First-principles data

Sn₂ZnO₃ [C2/m]
functional: rev-vdW-DF2
remark: doubtful: it includes the strain energy of another functional's geometry
formation energy from the elements: -1.41 eV/atom

ordered NbW₀.₅Mo₀.₅S₄ [Pmm2]
functional: r2SCAN meta-GGA
mean density of states in a window of roughly ±0.4 eV centred on EF: 0.353 states/eV per atom

Ge2SbGaTe5 [P3m1], -1.5% biaxial strain in the (0001) plane
functional: rev-vdW-DF2
unit-cell edge length a: 4.132 Å
c-axis lattice parameter: 17.04 Å
calculated density: 6.424 g cm⁻³
mean nearest-neighbor separation: 2.912 Å
smallest first-neighbour distance of antimony: 2.991 Å
longest Sb bond length in the first coordination shell: 3.171 Å

ordered Hf₀.₅Ti₀.₅Te₂ [P3̄m1]
functional: rev-vdW-DF2
volume: 28.2 Å³ per atom

PtPdSi [P6̄2m]
functional: SevenNet-l3i5 (machine-learned potential)
elastic stiffness constant C44: 40.72 GPa

ordered Hf₀.₅Zr₀.₅Cl₄ [P1̄]
functional: PBE+D3(BJ)
remark: doubtful
orientationally averaged effective hole mass (harmonic average): 1.947 mₑ

ordered Ga₀.₅Al₀.₅BN₂ [Cm], Cm chemical order, 46% hetero-pairs
functional: DFT (PBE)
remark: doubtful: it includes the strain energy of another functional's geometry
energy difference ΔE with respect to the Cm arrangement having 54% dissimilar-atom pairs: 53.59 meV per atom

NaScN₂I₂ [P4/mbm]
functional: PET-OMat-S (machine-learned potential)
shear modulus (VRH average): 11.59 GPa
VRH-averaged elastic modulus E: 30.49 GPa

PbTa₂O₆ [Pnma], under uniaxial strain of +1.6% in the [001] direction, other dimensions fixed
functional: PET-OMAD-S (machine-learned potential)
strain energy: 2.185 meV per atom
uniaxial stress σ (positive in tension): 3.222 GPa

α-LiAlO₂ [R3̄m], at p = 6 GPa
functional: PBE+D3
effective mass of electrons: 0.54 mₑ

ordered Sn₀.₀₆₂₅Ge₀.₀₆₂₅Si₀.₈₇₅ [P4̄2m], ε_[100] = -1.5%, uniaxial
functional: GFN1-xTB (tight binding)
volume: 22.5 Å³ per atom

RuCoSi2 [P21], -1% biaxial strain in the (001) plane
functional: DFT (PBEsol)
volume: 11.8 Å³ per atom

ordered Ta₀.₅Nb₀.₅P [Pc]
functional: DFT (PBEsol)
unit-cell edge length a: 4.688 Å
lattice parameter b: 4.688 Å
c-axis lattice parameter: 6.111 Å
calculated density: 8.990 g cm⁻³
mean nearest-neighbor separation: 2.513 Å
lattice parameter β (conventional cell): 112.6 °

ordered GeZr₀.₅Ti₀.₅O₃ [R3m], ε_[0001] = +2.4%, uniaxial
functional: DFT (PBEsol)
mean lateral strain ε_lat: -0.470 %

ThTc₂Si₂ [I4/mmm]
functional: DFT (PBEsol)
lowest optical phonon frequency at Γ (imaginary shown as negative): 94.73 cm⁻¹

ordered Zn₀.₅Hg₀.₅Se₀.₅Te₀.₅ [P3m1]
functional: PW91
remark: doubtful: it includes the strain energy of another functional's geometry
formation energy from the elements: -0.31 eV/atom